* 4H-germanium, -4.5% biaxial strain in the (0001) plane, other dimensions held: DFT-PBE ⟨dNN⟩ 2.412 angstrom, minimum distance from Ge to its nearest neighbors 2.412 angstrom, maximum first-shell Ge–neighbour separation r_max 2.467 angstrom
* ordered Sr₀.₅Ca₀.₅O [No. 166], at 4 GPa: DFT-r2SCAN volume 14.9 Å^3/atom
* Co₂PI [No. 166]: DFT-PBEsol volume 15.0 Å^3/atom
* TiW [No. 65], +1.6% biaxial strain in the (010) plane, other dimensions held: MACE-MPA-0 (machine-learned potential) (remark: without LO-TO splitting) highest Γ-point phonon frequency 193 cm-1
* ZnSe₂ (zinc diselenide) [No. 164]: r2SCAN+D3(BJ) electronic density of states near the Fermi level (within about 0.2 eV) 0.643 states/eV per atom, average Fermi velocity 6.773 10⁵ m/s
* Ga₃AlPAs₃ [No. 160]: PBE+D4 harmonic mean of the directional hole effective masses 0.139 m0
* ordered Sc₀.₇₅In₀.₂₅N [No. 166], -4.5% uniaxial strain along [0001]: DFT-PBEsol E_strain 26.36 meV/atom, uniaxial normal stress (compression negative) -15.74 GPa
* MgZnCr2O6 [R3]: PBE+U formation energy -2.15 eV atom⁻¹
* InGa₃Al₄N₈ [No. 8]: PBEsol0 calculated lowest direct bandgap 4.034 eV
* PbZnS₂ [No. 156]: mBJ harmonic mean of the directional hole effective masses 0.746 m0
* Ba3ZrTi2O9 [P4/mmm]: DFT-r2SCAN calculated electronic band gap 2.17 eV
* RuNbO4 [Cmmm], +0.8% uniaxial strain along [100]: DFT-PBE electronic density of states near the Fermi level (within about 0.2 eV) 0.536 states/eV per atom, spin polarization P close to the Fermi level -42.77 %, maximum site-projected spin moment 0.635 Bohr magnetons, E_strain 0.762 meV/atom, uniaxial normal stress (compression negative) 2.835 GPa